ωB97M-V//r2SCAN+rVV10 run on amorphous Al2O3 film surface with an areal OH density of 7.2/nm², reaction Mo(CO)6 → Mo(CO)5* + CO at a full inhibitor layer of ethanol (bound by EtOH + OH* → C2H5O* + H2O; 5.4 per nm²), 1.11 nm² cell (remark: not checked against measurements; a surface atom is drawn up, over an unknown barrier; one patch of a glass that a learned potential made; the slab has a lower form) finished: reaction energy to the adsorbed products, relative to the separated reactants = 1.65 eV, ΔE_rxn (separated reactants → separated products) = 1.75 eV
rev-vdW-DF2//r2SCAN+rVV10 run on bare Mo(110) surface, reaction MoO2Cl2 → MoO2Cl* + Cl* at a full inhibitor layer of butanal (bound by butanal → C4H7O* + ½ H2; 5.9 per nm²), 1.54 nm² cell (remark: not checked against measurements; the inhibitors move aside, over an unknown barrier) finished: reaction energy to the adsorbed products, relative to the separated reactants = 0.75 eV